Calculated properties

Within HISS, the (10-10) face of Al3Pd2IrY3 (space group P-62m) (18.1 Å slab) (remark: doubtful: it includes the strain energy of another functional's geometry) is found to have a surface formation energy of 1.3 J/m2. A neutral ruthenium-on-titanium antisite (next to 4 Mo and 4 Ru) in Ru3MoTi4 (space group P4/mmm) (vs. pure elements, 32 atoms/cell) was studied in r2SCAN+rVV10, where its formation energy equals 0.8 eV. Within r²SCAN, the (110) face of AuBa2P (space group Fm-3m) (8.3 Å slab) is found to have an electron affinity of 2.5 eV. Within r²SCAN, the (100) face of AlGaNAs (space group Pmn21) (5.2 Å slab) is found to have a valence band maximum below the vacuum level of 5.3 eV. Within HSE, Hg4CdSeSTe3 (space group Pm) (remark: doubtful: it includes the strain energy of another functional's geometry) is found to have an E_mix (ref. CdHg4Se2Te3 and CdHg4S2Te3, both R3m) of 0.162 meV/atom. The (010) face of PtIr5 (space group Cmmm) (17.3 Å slab) was studied in r²SCAN, where its DOS within ~0.2 eV of E_F equals 1.105 states/eV per atom. The (010) face of Ta2HfC2 (space group Immm) (8.6 Å slab) was studied in HSE, where its DOS within ~0.2 eV of E_F equals 0.296 states/eV per atom. Within vdW-DF-C09, the (110) face of half-Heusler PbPtHf (11.3 Å slab) is found to have an electron work function of 4.1 eV. Within MS-PBEl, full-Heusler Fe2MnSi is found to have a DOS within ~0.4 eV of E_F of 0.718 states/eV per atom, a spin polarization P close to the Fermi level of 98.27 % and a largest on-site spin moment of 2.598 μB. The (100) face of Al2GaPSb2 (space group Imm2) (10.5 Å slab) was studied in N12-SX, where its theoretical minimum direct energy gap equals 1.455 eV. A neutral tin vacancy (site 1 of 4) in a sheet of ZnSn4MgO6 (36-atom host supercell) was studied in r2SCAN+D3(BJ), where its cell spin magnetic moment equals 2 μB and its largest on-site spin moment equals 0.108 μB. Within HSE, the (101) face of Ir3Ge (space group I4/mcm) (8.8 Å slab) is found to have an electron work function of 5.0 eV.